DFT results

| compound | symmetry | system | theory | mean radial displacement of the defect's first coordination shell (positive outward) [Å] | greatest distance moved by any host atom [Å] |
|---|---|---|---|---|---|
| Zr2Ga | I4/mcm | neutral Ga vacancy, 24-atom cell | GGA-PBE | -0.004 | 0.044 |
| lead zinc oxide (PbZnO2) | P4/nmm | neutral lead-on-zinc antisite, 32-atom cell | GGA-PBEsol | 0.173 | 0.498 |
| intermetallic Ta2NbIr | Fm-3m | neutral iridium-site vacancy, 32-atom cell | r²SCAN | -0.046 | 0.046 |
| magnesium aluminum oxide (MgAl2O4) | Imma | neutral magnesium-site vacancy, 28-atom cell | GGA-PBEsol | 0.075 | 0.091 |
| ordered Si0.5Ge2.5N4 | Pm | neutral nitrogen-site vacancy (site 7 of 8), 28-atom cell | GGA-PBEsol | 0.145 | 0.827 |
| HgCdSeTe | R3m | neutral Te-on-Se antisite, 28-atom cell | GGA-PBE | 0.127 | 0.174 |
| ZnCd5SSe5 | Pm | neutral selenium-site vacancy (site 4 of 5), 24-atom cell | GGA-PBE | -0.140 | 0.718 |
| ZnCd3S4 | P-43m | neutral Zn-on-Cd antisite, 32-atom cell | GGA-PBE | -0.163 | 0.163 |
| intermetallic RuCu2Al6 | P-3m1 | neutral aluminum-on-ruthenium antisite, 36-atom cell | GGA-PBEsol | 0.150 | 0.165 |
| hexagonal La2O3 | P-3m1 | neutral O vacancy (6-fold site), 30-atom cell | GGA-PBEsol | 0.069 | 0.069 |
| ordered SrHf0.5Ti0.5O3 | I4/m | neutral hafnium-site vacancy, 40-atom cell | GGA-PBEsol | 0.054 | 0.204 |
| Si3Ge2Sn | P3m1 | neutral silicon-site vacancy (next to 3 Si and 1 Sn), 24-atom cell | GGA-PBEsol | -0.502 | 2.015 |
| HfTi2N3 | P-3m1 | neutral Ti vacancy, 24-atom cell | GGA-PBEsol | 0.072 | 0.096 |
| MgCu2 | Fd-3m | neutral Cu vacancy, 24-atom cell | GGA-PBE | -0.052 | 0.053 |
| LiH2N | C2 | neutral H vacancy (site 2 of 2), 32-atom cell | r²SCAN | 0.037 | 1.126 |
| HfZrFe4 | P-6m2 | neutral Zr vacancy, 36-atom cell | GGA-PBEsol | -0.046 | 0.358 |